We ran r²SCAN on Hf on Si's site next to interstitial H in alpha-quartz SiO2 [P3221] (net spin 0 μB at charge +1 and 1 μB at charge 0) (remark: one charge is never the lowest (negative U); this method missed its lab check) and found that its transition level above valence band (+1/0) is 4.78 eV and its transition level below conduction band (+1/0) is 1.83 eV.
When Ge migration by the vacancy mechanism in NiAl [Pm-3m] (on Al's site, paired with a vacancy of Al) is calculated with optB86b-vdW on r2SCAN geometries (remark: the same calculation in r2SCAN missed its lab check; an upper bound), the activation energy of diffusion at a fixed vacancy concentration is 1.60 eV.
When the pre-reaction complex of the gas-phase ligand exchange RhCl(CO)2 + SiH2I2 → RhI(CO)2 + SiH2ClI (singlet) is calculated with ωB97M-V//ωB97X-D3(BJ) (remark: not checked against measurements), the enthalpy at 298 K relative to the separated reactants is -92.3 kJ/mol.
When Ta on Al's site in α-Al2O3 [R-3c] (in its lowest form at each charge) is calculated with r²SCAN (remark: the supercell may bias an open shell's anisotropy; not checked against measurements), the slope of the formation energy with tensile biaxial strain in the (001) plane (charge +1, Fermi level at the valence band top) is -176 meV/%, the slope of the formation energy with tensile strain under uniaxial stress along [100] (charge +1, Fermi level at the valence band top, minimum over orientations) is -78 meV/% and the slope of the formation energy with tensile strain under uniaxial stress along [100] (charge +1, Fermi level at the valence band top, maximum over orientations) is -40 meV/%.
We ran DD-PBE0 on V_OH defect (one H inside an O vacancy) in amorphous In2O3 (mean over sites) (remark: a learned potential made the glass; not checked against measurements; only 7 of 21 sites gave a value; leaves out levels buried in the valence band, so may be too shallow; some of its traps are shallow in r2SCAN, and may ionise in a larger cell) and found that its filled Kohn-Sham defect level relative to the conduction band minimum (charge -1) is -0.94 eV.
When N on O's site in amorphous InGaZnO4 (cooled at 3 K/ps) is calculated with HISS (remark: a learned potential made the glass; not checked against measurements, and a related check on crystals missed; a single hole may be bound too weakly), the standard deviation over sites of the effective correlation energy U is 0.65 eV.
We ran PBEsol on anatase TiO2 with 2 La for Ti and 1 Mo for Ti in 8 formula units (lowest arrangement found, stress-free, space group P1, the ideal anatase cell's axes a ≤ b) (remark: not checked against measurements; the anatase cell is probably only metastable; the anatase cell is partly reconstructed; the cell is polar, so this may be a frozen ferroelectric's response; includes local shifts around the defects) and found that its ionic polarization from formal charges is 9.1 μC/cm².
We ran DD-PBE0 on r2SCAN geometries on an extra Al atom in amorphous Al3O3N (charge +1, mean over cells) (remark: not checked against measurements; a learned potential made the glass; charge or spin leaves the guest in some cells; an electronic state is unsure; a lower path may be missing) and found that its barrier to migrate 10 Å from its lowest site is 3.04 eV.
When an O vacancy near the interfaces of HfO2 over SiO2 on Si(001) (2.6 Å into the amorphous SiO2 from interface 3, the second interface of SiO2 with HfO2, at a site bonded to 1 Hf + 1 Si) is calculated with HSE06 (remark: one site in one model; this method missed its lab check), the effective correlation energy U (charge +1) is 0.00 eV.
When a 5-layer stack of WSe2 in AbA BcB CaC AcA CaC stacking (sites lettered from the bottom, anions in capitals) is calculated with rev-vdW-DF2 with spin-orbit coupling (remark: not checked against measurements), the valence band maximum relative to the vacuum above (at Γ) is -5.050 eV, the share of the valence band maximum on layer 1 from the bottom is 2 %, the share of the valence band maximum on layer 2 from the bottom is 16 %, the share of the valence band maximum on layer 3 from the bottom is 39 %, the share of the valence band maximum on layer 4 from the bottom is 35 % and the share of the valence band maximum on layer 5 from the bottom is 8 %.
We ran r²SCAN on Si3N4 (silicon nitride) [P6_3/m, no. 176] (β-Si3N4-type structure, in tension along [2-1-10], other stresses relaxed) and found that its true tensile stress (at 15% tensile strain) is 48.8 GPa, its true tensile stress (at 17.5% tensile strain) is 54.5 GPa, its true tensile stress (at 20% tensile strain) is 58.7 GPa, its true tensile stress (at 21.6% tensile strain) is 59.9 GPa, its true tensile stress (at 22.5% tensile strain) is 59.3 GPa and its true tensile stress (at 23.1% tensile strain) is 23.8 GPa.
When gaseous ReO2(OMe) (name: methoxodioxorhenium) is calculated with B2GP-PLYP-D3(BJ)//ωB97X-D3(BJ) (remark: not checked against measurements), the adiabatic ionization energy is 8.89 eV, the vertical electron affinity is 0.81 eV, the adiabatic electron affinity is 1.48 eV and the anion vertical detachment energy is 2.16 eV.
When an O atom (bonded to 2 In and 2 Zn; to 3 In and 1 Zn without the defect; 3.35 Å from the defect) at an O vacancy holding one H (charge +1; as H on metal; the missing O was bonded to 3 In and 1 Zn; nearest metals Zn at 1.6 Å, In at 2.1 Å, In at 2.6 Å, Zn at 3.0 Å and In at 3.0 Å) in amorphous mixed oxide of indium, gallium and zinc in the atomic proportions 5:1:3 is calculated with r²SCAN (remark: not checked against measurements; a learned potential made the glass; without the cell's charged background, about 0.2 eV higher per unit of positive charge; with the core hole its sign may differ), the initial-state O 1s binding-energy shift (relative to its element's mean in the defect-free film) is -0.55 eV and the initial-state O 1s binding-energy shift (relative to the same atom without the defect) is -0.29 eV.
When the transfer of one hydrogen atom from adsorbed Mo(NH3)Cl3 to the Mo/N-terminated β-Mo2N(001) surface to leave adsorbed Mo(NH2)Cl3 is calculated with harmonic transition-state theory on optB88-vdW//rev-vdW-DF2 (remark: the same calculation in rev-vdW-DF2 missed its lab check on barriers), the log10 of the forward rate constant in s⁻¹ (200 °C) is 3.9, the log10 of the forward rate constant in s⁻¹ (300 °C) is 5.3, the log10 of the forward rate constant in s⁻¹ (400 °C) is 6.3 and the log10 of the backward rate constant in s⁻¹ (300 °C, per site at unit coverages) is -1.4.
When Zr2Ni12P7 [P-6] (r2SCAN structure) is calculated with PBEsol + Boltzmann transport with a constant mean free path (remark: the same calculation in r2SCAN missed its lab check; the mean Hall coefficient's sign depends on the scattering that is assumed; so anisotropic that a polycrystal's value can lie far from the mean), the apparent carrier density from the size of the mean Hall coefficient at 295 K is 4.46 ×10²² cm⁻³ and the Hall mobility at 295 K per nm of mean free path is 0.355 cm²/(V s).
We ran r2SCAN on HSE06 geometries on interstitial osmium (Os_i) in diamond cubic silicon [Fd-3m, no. 227] (charge 0, spin 1, about Td symmetry, nucleus: Si with 4 Si at 2.35 to 2.36 Å, 5.95 Å from the atom with the most spin, mean of 12 alike) and found that its net spin on the atom (in its Voronoi cell) is 0.008 electrons.
We ran PBEsol on a single Pt adatom on bare monoclinic HfO2(-111) (unreacted with the surface) (remark: the same calculation in r2SCAN+rVV10 missed its lab check; rests on an intact structure that is metastable against reacting with the surface; a lower structure may have been missed; the program warned about an electronic state) and found that its binding energy against the free atom (positive if bound) is 3.40 eV.
We ran HSE06+rVV10 on r2SCAN+rVV10 geometries on free-standing pristine monolayer 1H-WS2 and found that its highest filled level relative to the vacuum is -6.19 eV and its lowest empty level relative to the vacuum is -3.83 eV.
When the gas-phase reaction AlH2(iBu) → AlH3 + Me2C=CH2 is calculated with ωB97M-V//PBE0-D3(BJ) (remark: not checked against measurements), the reaction enthalpy at 298 K is 103.6 kJ/mol, the Gibbs energy of reaction at 298 K and 1 bar is 61 kJ/mol, the Gibbs energy of reaction at 500 K and 1 bar is 32 kJ/mol and the Gibbs energy of reaction at 700 K and 1 bar is 2 kJ/mol.
When the reaction Hf-O + H2 → Hf-H + H-O of one molecule with one Hf-O bond in amorphous HfSiO4 (at one 2.24 Å bond picked as typical, with the attacked Hf bonded to 6 O, and the leaving O to 1 Si and 2 Hf at angles of 104° and 127° to the bond) is calculated with r2SCAN+rVV10 (remark: a learned potential made the glass; other bonds change too; the attacked bond doesn't fully break), the zero-point correction to the reaction energy (from the free gas and the empty glass) is 0.25 eV.
We ran r2SCAN+rVV10 on magnesium-doped HfO2 in the polar Pca2_1 phase, Mg on 9.38% of cation sites with compensating V_O on 4.69% of O sites (stress-free, one quasi-random Hf29Mg3O61 cell, single domain, axis 1 the long one and 3 along the polarization as counted from fluorite) (remark: not checked against measurements) and found that its elastic constant C11 is 342 GPa, its elastic constant C22 is 381 GPa, its elastic constant C33 is 381 GPa, its elastic constant C23 is 125 GPa, its elastic constant C13 is 108 GPa and its elastic constant C12 is 138 GPa.
We ran ωB97X-D3(BJ) on gaseous SiH2⁻ (doublet, anion of: silylene) and found that its harmonic wavenumber (mode 1 of 3 in ascending order) is 974 cm-1, its harmonic wavenumber (mode 2 of 3 in ascending order) is 1902 cm-1 and its harmonic wavenumber (mode 3 of 3 in ascending order) is 1912 cm-1.
When the reaction in which two HF molecules split the Si–O bond of Si(CH3)(OH)2–OSiH3 (a cluster model of a low-dielectric-constant organosilicate) in water (3 further explicit waters, etchant at 1 mol/L, its parts already together, an alternative to the lowest path found, associative path) is calculated with r2SCAN-D4/SMD//B3LYP-D4 (remark: this method missed its lab check), the Gibbs energy barrier at 25 °C (largest rise from the reactants or any minimum reached first) is 67.8 kJ/mol.
When Cl substituting for Ti at the coincidence interface of C54 TiSi2(001) with bcc Ta(110) (one solute atom per 1.18 nm², matched at 6:15 surface cells, rotated by 10.7°, Ta strained by 1.6% and 0.2%, with a the shortest axis and c the longest) is calculated with r²SCAN (remark: not checked against measurements; an idealized interface, with no sites tried inside the Ta; the conductor would break within itself first), the free-surface segregation energy from a substitutional site in bulk TiSi2 (negative if bound) (solute on the TiSi2 fracture surface) is -6.27 eV.